{"formula": "gaseous P(NH2)(OtBu)2", "case": "name: aminobis(tert-butoxy)phosphine", "xc": "ωB97M-V without VV10//ωB97X-D3(BJ)", "remark": "not checked against measurements", "isotropic static electronic polarizability [Å³]": 21.2}
{"formula": "gaseous SbCl3(py)", "case": "name: trichloro(pyridine)antimony", "xc": "ωB97M-V without VV10//ωB97X-D3(BJ)", "remark": "not checked against measurements", "isotropic static electronic polarizability [Å³]": 22.7}